First-principles data

Bi₂SeS₂ [Pnma, No. 62] | AMSET without the carriers' screening of phonons (r²SCAN's bands fitted to HSE06's, with spin-orbit coupling) | mobility of holes at 900 K by AMSET 1 cm²/(V s) | peak power factor with holes at 900 K by AMSET 4.3 μW/(cm K²) | Seebeck coefficient with 10¹⁹ holes per cm³ at 900 K by AMSET 537 μV/K | peak figure of merit with holes at 900 K for an assumed lattice 0.32 | mobility of holes at 900 K by AMSET along the second-best axis 1 cm²/(V s) | rate at which polar phonons scatter holes in the pure crystal at 900 K 561.0 per ps
In₄S₃ [C2/m, No. 12], temperature: 900, bands: hse06, carriers: holes, doping: 19 | AMSET without the carriers' screening of phonons (r²SCAN's bands fitted to HSE06's, with spin-orbit coupling) | mobility of holes at 900 K by AMSET 0.0 cm²/(V s) | mobility of holes at 900 K by AMSET along the second-best axis 0.0 cm²/(V s) | share of polar phonons in the pure crystal's scattering of holes at 900 K 96 % | rate at which polar phonons scatter holes in the pure crystal at 900 K 1516.1 per ps | mobility with 10¹⁹ holes per cm³ at 900 K by AMSET 0.0 cm²/(V s) | conductivity with 10¹⁹ holes per cm³ at 900 K by AMSET 0.00 S/cm
NaMgSb [P4/nmm, No. 129], temperature: 900, bands: hse06, carriers: holes, doping: 19 | AMSET without the carriers' screening of phonons (r²SCAN's bands fitted to HSE06's, with spin-orbit coupling) | mobility of holes at 900 K by AMSET 6 cm²/(V s) | mobility of holes at 900 K by AMSET along the second-best axis 9 cm²/(V s) | share of polar phonons in the pure crystal's scattering of holes at 900 K 93 % | rate at which polar phonons scatter holes in the pure crystal at 900 K 353.2 per ps | mobility with 10¹⁹ holes per cm³ at 900 K by AMSET 6 cm²/(V s) | conductivity with 10¹⁹ holes per cm³ at 900 K by AMSET 10 S/cm
ZnAs [Pbca], temperature: 900, bands: hse06, carriers: holes, doping: 19 | AMSET without the carriers' screening of phonons (r²SCAN's bands fitted to HSE06's, with spin-orbit coupling) | mobility of holes at 900 K by AMSET 67 cm²/(V s) | mobility of holes at 900 K by AMSET along the second-best axis 69 cm²/(V s) | share of polar phonons in the pure crystal's scattering of holes at 900 K 97 % | rate at which polar phonons scatter holes in the pure crystal at 900 K 67.1 per ps | mobility with 10¹⁹ holes per cm³ at 900 K by AMSET 61 cm²/(V s) | conductivity with 10¹⁹ holes per cm³ at 900 K by AMSET 98 S/cm
Cu₂ZnTiTe₄ [P3₁, No. 144], temperature: 900, bands: hse06, carriers: holes, doping: 19 | AMSET without the carriers' screening of phonons (r²SCAN's bands fitted to HSE06's, with spin-orbit coupling) | mobility of holes at 900 K by AMSET 15 cm²/(V s) | mobility of holes at 900 K by AMSET along the second-best axis 16 cm²/(V s) | share of polar phonons in the pure crystal's scattering of holes at 900 K 94 % | rate at which polar phonons scatter holes in the pure crystal at 900 K 73.5 per ps | mobility with 10¹⁹ holes per cm³ at 900 K by AMSET 11 cm²/(V s) | conductivity with 10¹⁹ holes per cm³ at 900 K by AMSET 17 S/cm
silicon monosulfide [Cmc2₁, No. 36] | AMSET without the carriers' screening of phonons (r²SCAN's bands fitted to HSE06's, with spin-orbit coupling) | mobility of holes at 900 K by AMSET 18 cm²/(V s) | peak power factor with holes at 900 K by AMSET 11.1 μW/(cm K²) | Seebeck coefficient with 10¹⁹ holes per cm³ at 900 K by AMSET 407 μV/K | peak figure of merit with holes at 900 K for an assumed lattice 0.70 | mobility of holes at 900 K by AMSET along the second-best axis 8 cm²/(V s) | rate at which polar phonons scatter holes in the pure crystal at 900 K 171.0 per ps
NaBiTeSe [F-43m, No. 216] | AMSET without the carriers' screening of phonons (r²SCAN's bands fitted to HSE06's, with spin-orbit coupling) | mobility of holes at 900 K by AMSET 1 cm²/(V s) | peak power factor with holes at 900 K by AMSET 7.8 μW/(cm K²) | Seebeck coefficient with 10¹⁹ holes per cm³ at 900 K by AMSET 596 μV/K | peak figure of merit with holes at 900 K for an assumed lattice 0.57 | mobility of holes at 900 K by AMSET along the second-best axis 1 cm²/(V s) | rate at which polar phonons scatter holes in the pure crystal at 900 K 682.6 per ps
LiGa₆Si [Imm2, No. 44] | AMSET without the carriers' screening of phonons (r²SCAN's bands fitted to HSE06's, with spin-orbit coupling) | mobility of holes at 900 K by AMSET 68 cm²/(V s) | peak power factor with holes at 900 K by AMSET 54.5 μW/(cm K²) | Seebeck coefficient with 10¹⁹ holes per cm³ at 900 K by AMSET 438 μV/K | peak figure of merit with holes at 900 K for an assumed lattice 2.05 | mobility of holes at 900 K by AMSET along the second-best axis 63 cm²/(V s) | rate at which polar phonons scatter holes in the pure crystal at 900 K 45.4 per ps
La₃Cu₃BiSb₃ [R3c, No. 161], temperature: 900, bands: hse06, carriers: holes, doping: 19 | AMSET without the carriers' screening of phonons (r²SCAN's bands fitted to HSE06's, with spin-orbit coupling) | mobility of holes at 900 K by AMSET 37 cm²/(V s) | mobility of holes at 900 K by AMSET along the second-best axis 34 cm²/(V s) | share of polar phonons in the pure crystal's scattering of holes at 900 K 94 % | rate at which polar phonons scatter holes in the pure crystal at 900 K 49.5 per ps | mobility with 10¹⁹ holes per cm³ at 900 K by AMSET 35 cm²/(V s) | conductivity with 10¹⁹ holes per cm³ at 900 K by AMSET 219 S/cm
rutile zinc fluoride [P4₂/mnm, No. 136], temperature: 900, bands: hse06, carriers: holes, doping: 19 | AMSET without the carriers' screening of phonons (r²SCAN's bands fitted to HSE06's, with spin-orbit coupling) | mobility of holes at 900 K by AMSET 0.0 cm²/(V s) | mobility of holes at 900 K by AMSET along the second-best axis 0.0 cm²/(V s) | share of polar phonons in the pure crystal's scattering of holes at 900 K 94 % | rate at which polar phonons scatter holes in the pure crystal at 900 K 2159.9 per ps | mobility with 10¹⁹ holes per cm³ at 900 K by AMSET 0.0 cm²/(V s) | conductivity with 10¹⁹ holes per cm³ at 900 K by AMSET 0.00 S/cm
half-Heusler ZrRuTe, temperature: 900, bands: hse06, carriers: holes, doping: 19 | AMSET without the carriers' screening of phonons (r²SCAN's bands fitted to HSE06's, with spin-orbit coupling) | mobility of holes at 900 K by AMSET 14 cm²/(V s) | mobility of holes at 900 K by AMSET along the second-best axis 14 cm²/(V s) | share of polar phonons in the pure crystal's scattering of holes at 900 K 93 % | rate at which polar phonons scatter holes in the pure crystal at 900 K 136.5 per ps | mobility with 10¹⁹ holes per cm³ at 900 K by AMSET 14 cm²/(V s) | conductivity with 10¹⁹ holes per cm³ at 900 K by AMSET 22 S/cm
Mg₂HgS₃ [Fdd2, No. 43] | AMSET without the carriers' screening of phonons (r²SCAN's bands fitted to HSE06's, with spin-orbit coupling) | mobility of holes at 900 K by AMSET 1 cm²/(V s) | peak power factor with holes at 900 K by AMSET 3.2 μW/(cm K²) | Seebeck coefficient with 10¹⁹ holes per cm³ at 900 K by AMSET 556 μV/K | peak figure of merit with holes at 900 K for an assumed lattice 0.26 | mobility of holes at 900 K by AMSET along the second-best axis 1 cm²/(V s) | rate at which polar phonons scatter holes in the pure crystal at 900 K 791.9 per ps